Compound  Symmetry  System  Functional  Result
KNaHg2Br6  R-3  (11-20) surface, 7.1 Å film  DFT (LDA)  VBM depth below vacuum 6.7 eV
Mn2Fe2Co  Fmmm  (010) surface, 3.9 Å film  SOGGA  work function 4.9 eV